Simulation summary

## hydrogenated amorphous silicon carbonitride (SiCN:H) with 21% H (modelled as Si46N32C26H28), reaction Si-C + H2 → Si-H + H-C of one molecule with one Si-C bond, at the bond with the lowest transition state found
PBE0-D3(BJ) on r2SCAN+rVV10 geometries results
remark: barely checked against measurements; the glass is a bond-switching model; this glass's gap and easiest reactions may be those of defects; probably about 0.2 eV too low, to judge by coupled cluster on molecules
Ea (from the molecule's lowest state next to the bond): 1.29 eV

## H2PO4⁻ attack on cluster-modeled low-k organosilicate (Si(CH3)2(OH)-OSi(OH)3) in water with Si-O bond rupture, 3 further explicit waters, etchant at 1 mol/L, associative path
r2SCAN-D4/SMD//B3LYP-D4 results
remark: this method missed its lab check; the change with temperature is unreliable; a lower path may exist
log10 of the per-bond transition state theory rate in s⁻¹ at 80 °C in 1 M etchant: -2.5
log10 of the per-bond transition state theory rate in s⁻¹ at 160 °C in 1 M etchant: -0.5

## Si (space group Fd-3m), interstitial Ca at the 90° Shockley partial, Burgers vector 1/6⟨112⟩, line along ⟨110⟩, glide plane (111), core structure: glide set, with the single-period reconstruction, one defect per 15.4 Å of line
r²SCAN results
remark: not checked against measurements
charge transition level ε(+2/+1) at the dislocation core, relative to the bulk VBM: 0.47 eV
bulk defect level (+2/+1) above Ev: 0.57 eV

## zinc-blende GaP (space group F-43m), Cd on Ga's site
r²SCAN results
number of unpaired electrons (q = 0): 1
number of unpaired electrons (q = -1): 0.0
local magnetic moment on the Cd atom in charge state 0, within its PAW sphere: 0.03 μ_B

## SiO2 on 4H-SiC(11-20), O atom (bonded to 2 Si at 1.63 to 1.64 Å with an angle of 129°; 2.7 Å from the defect's centre; 0.5 Å into the amorphous SiO2 from the interface) at N on C's site with added H (charge 0; 2.1 Å into the 4H-SiC from the interface) in a stack
HSE06 ΔSCF results
remark: atoms' shifts narrowly missed their lab check; one small model of the interface
O 1s binding energy shift relative to the average inside the defect-free amorphous SiO2: -0.56 eV

## adsorbate-free Cu(111), surface Cu atom (bonded to 9 Cu, and to Pt of the adsorbate; 0.1 Å above the adsorbate-free surface's top heavy atom; one of 3 alike) beside the adsorbed product of the step Pt(MeCp)Me3 → Pt(MeCp)Me2* + Me*, coverage 1.14 per nm²
r2SCAN+rVV10 results
remark: the product may have lower forms
shortest Cu–Cu bond: 2.48 Å
d_max(Cu–Cu): 2.57 Å
d(Cu–Pt_ads): 2.69 Å

## rhodium silicide (space group P213), (110) cleavage, B20 structure, cut between atomic planes 0.44 Å apart, with Si outermost on both sides
r2SCAN+rVV10 on r2SCAN geometries results
remark: not checked against measurements
relaxed cleavage energy (sum over both faces, 1×1 cell): 3.92 J/m^2
sum of the unrelaxed surface energies of the two cleavage faces (γ1 + γ2): 4.30 J/m^2
maximum traction under rigid separation (estimated at the r2SCAN peak-traction opening): 31.5 GPa

## α-cristobalite SiO2(101) with 4.9 single silanols per nm², band of the bend of OH bonded to Si (mixed with the Si-O stretch of OH bonded to Si; motion of the slab's own bonds; the lower in wavenumber of 2 such; 3 modes per cell) at the reacting site after the step O-HfCl3* + glycol → O-HfCl2(OCH2CH2OH)* + HCl (earlier: HfCl4 binds at O-H and loses Cl as HCl), 1.6 nm² cell
rev-vdW-DF2 results
remark: such values missed their lab check in r2SCAN+rVV10; the product may have lower forms
intensity-weighted mean harmonic frequency: 851 cm^-1

## H-covered Ge(001)-2×1, strained by −1.5% in its plane, reaction H* + H* → H2(g) (recombinative desorption) at neighbouring atoms of two dimers in one row (Ge-H and Ge-H), 2.48 nm² cell
HSE06-D3(BJ)//r2SCAN+rVV10 results
remark: r2SCAN+rVV10 missed its lab check on barriers
E_act: 1.70 eV
reverse activation energy from the adsorbed products: 0.04 eV
maximum uphill energy along the full pathway through desorption, from any state to any later one: 1.70 eV

## BH3* + F* → BH2* + HF* on Pt(111)
r2SCAN+rVV10//rev-vdW-DF2 results
remark: the same calculation in rev-vdW-DF2 missed its lab check; only an estimate, as no saddle converged; the top lies below the separated reactants or products
barrier height from the separately adsorbed reactants: -0.01 eV

## reaction Ru(cymene)(tmm)* → Ru(cyclo[C(C(CH3)2)CHCHC(CH3)CHCH])(tmm)* + H* on Ru(0001) precovered with 5.0 O per nm², 1.59 nm² cell, cymene: p-cymene, tmm: trimethylenemethane
r2SCAN+rVV10//rev-vdW-DF2 results
remark: the same calculation in rev-vdW-DF2 missed its lab check on clean surfaces' barriers
intrinsic activation energy of the surface step, from the adsorbed reactant: 0.52 eV
coverage-induced shift of the transition-state energy from its clean-surface value, both relative to the gas phase: 0.73 eV

## a single Si adatom on monolayer MoTe2
HSE06//r2SCAN+rVV10 results
remark: the same calculation in r2SCAN+rVV10 missed its lab check on barriers; functionals disagree on its spin
ΔE_hop, easy direction: 0.091 eV

## inward hopping of B atoms at the CoAl(110) surface with Al/Co termination, 1.5 B atoms/nm², from its most stable site on the surface to that up to 2.15 Å deep
rev-vdW-DF2 results
remark: not checked against measurements
overall activation energy (no ZPE): 1.52 eV
zero-point energy (ZPE) contribution to the activation barrier: -0.01 eV
frequency prefactor evaluated at 300 °C: 6.3e+12 s⁻¹

## CH3OH adsorbed on the Rh(211) surface with 1.7 preadsorbed EtCp ligands per nm², 1.78 nm² cell
r2SCAN+rVV10//rev-vdW-DF2 results
remark: the same calculation in rev-vdW-DF2 missed its lab check on clean surfaces; the slab's lower magnetic state isn't used
energy of adsorption (negative = exothermic): -0.91 eV

## O at the Σ3 (112)[1-10] symmetric tilt grain boundary in fcc Al, interstitial, 2.56 solute atoms per nm²
r2SCAN + Landauer transport results
remark: this method missed its lab check on pure metals' clean boundaries; may not be converged
solute contribution to the specific grain boundary resistance: 0.141 fΩ m²
areal resistance: 0.480 fΩ m²
mean probability of electron backscattering at the interface: 40.4 %
area-normalized Landauer conductance: 0.8425 ×10¹⁵ S/m²

## cubic boron nitride, S_N-H_i complex, charge 0, atom: S with 4 B at 1.77 to 2.00 Å, part of the defect
PBEsol ΔSCF on r2SCAN geometries results
remark: such values missed their lab check, which had only other elements
S 2p binding energy minus that of sulfur substituting for nitrogen in charge state +1: -1.65 eV

## α-alumina (space group R-3c), Mg_Al-Cu_i complex, charge +1, spin 1/2, about C1 symmetry, nucleus: Cu with 6 O at 1.94 to 2.09 Å, 1 Mg at 2.20 Å and 1 Al at 2.26 Å, part of the defect and with the most spin
PBEsol on HSE06 geometries results
remark: transition-metal guests' couplings missed their lab check; the orbital term is left out, and may be large
axial hyperfine parameter b of copper-63 (A∥ = a_iso + 2b): -223 MHz

## a-In-Zn-O (cation ratio In:Zn = 1:2), O atom (bonded to 2 In and 1 Zn; to 2 In and 2 Zn without the defect; 3.99 Å from the defect) at an O vacancy (charge +2; the missing O was bonded to 1 In and 3 Zn; nearest metals Zn at 1.9 Å, Zn at 2.3 Å, In at 2.3 Å, Zn at 2.6 Å and Zn at 2.9 Å)
LAK on r2SCAN geometries results
remark: such values missed their lab check; a learned potential made the glass
¹⁷O quadrupole coupling C_Q (eQV_zz/h): 3.27 MHz

## a-Ga-Zn-O (cation ratio Ga:Zn = 5:1), O atom (bonded to 3 Ga; 3.27 Å from the defect) at an O vacancy holding one H (charge -1; as H on metal; the missing O was bonded to 2 Ga and 2 Zn; nearest metals Zn at 1.6 Å, Ga at 1.8 Å, Ga at 2.1 Å, Zn at 2.2 Å and Ga at 3.2 Å)
HSE06 on r2SCAN geometries results
remark: such values missed their lab check; a learned potential made the glass; metals trap two of the electrons
¹⁷O quadrupole coupling C_Q (eQV_zz/h): -5.74 MHz

## amorphous In-Ga-Zn oxide (In:Ga:Zn = 1:3:2), Zn atom (neighbours O at 1.90, 1.95 and 2.09 Å; nearest metal Zn at 2.82 Å; 1.38 Å from the defect) at an O vacancy with one H 3.6 Å away (charge 0; as H on metal; the missing O was bonded to 1 Ga and 3 Zn; the metals nearest to the vacant site are Zn at 1.4 Å, Ga at 1.8 Å, Ga at 3.2 Å, Zn at 3.4 Å and Ga at 3.6 Å)
LAK on r2SCAN geometries results
remark: a learned potential made the glass; this form is never the stable one in HSE06
s contribution to the local spin moment in the PAW sphere: 0.031 electrons
p spin population ρp inside the atom's PAW sphere: 0.035 electrons
d-orbital spin population in the atom's PAW sphere: 0.011 electrons

## F-43m 3C-SiC with 1.56% O occupancy of the Si site (7.6×10²⁰ cm⁻³), periodic array of neutral dopants, at the undoped r2SCAN lattice, site symmetry mm2, no spin-orbit coupling
TASK on r2SCAN geometries results
remark: not checked against measurements
proportion of the CBM wavefunction residing on O: 0.9 %
difference in conduction band edge energy between spin channels (minority minus majority): -0.013 eV

## SiH(CH3)3* → Si(CH3)3* + H* on Ir(111) at an hfac precoverage of 1.9 nm⁻², 1.61 nm² cell, hfac: hexafluoroacetylacetonate
harmonic transition-state theory on rev-vdW-DF2 results
remark: this method missed its lab check on clean surfaces' barriers; any barrier to entering the layer is left out; may be too fast, as any rise to the separated fragments isn't counted
log10 of the reactive uptake coefficient at 300 °C, excluding site blocking by the layer: -0.8

## monoclinic zirconia (space group P21/c), Mg_Zr-Sc_Zr complex, in its lowest form at each charge
DD-r2SCAN results
remark: the pair may not be bound; not checked against measurements
relaxation volume at charge -3, Fermi level at the top of the valence band: 4.0 Å3
Ω_rel for q = -3 with EF at the conduction-band minimum: 3.1 Å3
linear strain dependence of the formation energy under in-plane biaxial tension on (001), defect charge -3, Fermi level pinned at the valence band edge: -91 meV/%
formation energy strain slope, uniaxial tension ∥ [100], q = -3, EF − E_VBM = 0: -134 meV/%

## a-Ga-Zn-O (cation ratio Ga:Zn = 1:2), O atom (bonded to 4 Zn; 2.99 Å from the defect) at an O vacancy holding one H (charge -1; as H on metal; the missing O was bonded to 1 Ga and 3 Zn; nearest metals Zn at 1.7 Å, Ga at 1.9 Å, Zn at 1.9 Å, Zn at 2.0 Å and Zn at 3.5 Å)
LAK on r2SCAN geometries results
remark: such values missed their lab check; a learned potential made the glass; it may ionize in a larger cell; metals trap two of the electrons, and in HSE06 such forms are almost never as stable as charge +1
¹⁷O quadrupole coupling C_Q (eQV_zz/h): -2.21 MHz

## RuTi (space group Pm-3m), Y on Ti's site
r²SCAN results
partial charge on yttrium from Bader analysis: 1.45 e
μ(Y): 0 μ_B
Ω_rel: 9.6 Å3
closest Y-Ru contact: 2.75 Å
closest Y-Ti contact: 3.12 Å

## zinc-blende GaSb (space group F-43m), Sb on Ga's site, net spin 0 μB at charge +2 and 1 μB at charge +1
HSE06 results
remark: such values missed their lab check
full width at half maximum of the emission band at 0 K for electron capture at charge +2: 0.08 eV
full width at half maximum of the emission band at 0 K for hole capture at charge +1: 0.08 eV

## copper substituting for aluminum at the coincidence interface of Al3Sc(111) with Si-terminated zinc-blende (3C) SiC(111), most stable site, one solute atom per 1.16 nm², matched at 4:13 surface cells, rotated by 13.9°, SiC strained by 4.1% and 4.1%
r²SCAN results
remark: an idealized interface, with no sites tried inside the SiC
Voronoi volume of the Cu solute: 17.0 Å3

## gas-phase dissociation WHEt5 → WEt5 + H
r2SCAN-D4//ωB97X-D3(BJ) results
remark: not checked against measurements
D_0: 2.15 eV

## indium phosphide, point defect As_i, neutral, 1 unpaired electron, 1e20 defects/cm³
r2SCAN + T-matrix and Boltzmann transport results
remark: this method missed its lab check; leaves out scattering by the defect's spin or reorientation; its structure depends on the supercell's size
⟨τph-def⁻¹⟩ at 0.5 THz: 0.51 ns⁻¹
⟨τph-def⁻¹⟩ at 1 THz: 50 ns⁻¹
⟨τph-def⁻¹⟩ at 1.5 THz: 120 ns⁻¹
⟨τph-def⁻¹⟩ at 2 THz: 84 ns⁻¹
⟨τph-def⁻¹⟩ at 3 THz: 52 ns⁻¹

## amorphous 3:2:1 indium-gallium-zinc oxide, O atom (bonded to 2 Ga and 1 Zn; 3.43 Å from the defect) at interstitial H (charge -1; as a hydroxyl; nearest metals Ga at 2.5 Å, Ga at 2.6 Å, Ga at 2.6 Å, In at 2.8 Å and In at 2.8 Å)
LAK on r2SCAN geometries results
remark: such values missed their lab check; a learned potential made the glass; it may ionize in a larger cell; metals trap two of the electrons, and in HSE06 such forms are almost never as stable as charge +1; includes a lasting rearrangement of the glass; the sign means little, as η is near 1
¹⁷O quadrupole coupling C_Q (eQV_zz/h): 4.36 MHz

## molybdenum phosphide (space group P-6m2), substrate-free layer, 1.12 nm thick, parallel to the (10-10) plane, 8 atomic layers, unlike faces with the top one P-terminated, with 9.7 O atoms/nm² adsorbed in an ordered layer on the top face, 300 K, current along [1-210]
PBEsol on rescaled r2SCAN geometries results
remark: not checked against measurements
Sharvin conductance per unit width with EF shifted by -0.2 eV: 7.23 G₀/nm
Sharvin conductance per unit width with EF shifted by -0.1 eV: 7.25 G₀/nm
Sharvin conductance per unit width with EF shifted by +0.1 eV: 7.56 G₀/nm
Sharvin conductance per unit width with EF shifted by +0.2 eV: 7.44 G₀/nm

## BPSG (Si28B6P4O75 model, Si:B:P = 14:3:2), reaction B-O + HBr → B-Br + H-O of one molecule with one B-O bond, at one 1.37 Å bond picked for a low transition state, with the attacked B bonded to 3 O, and the leaving O to 1 B and 1 Si at an angle of 118° to the bond
r2SCAN+rVV10 results
remark: this method missed its lab check on reaction energies; the glass is a bond-switching model; the attacked bond doesn't fully break
reaction Gibbs energy at 25 °C and 1 bar partial pressure of each gas: 1.02 eV
reaction Gibbs energy at 400 °C and 1 bar partial pressure of each gas: 1.60 eV
reaction Gibbs energy at 900 °C and 1 bar partial pressure of each gas: 2.34 eV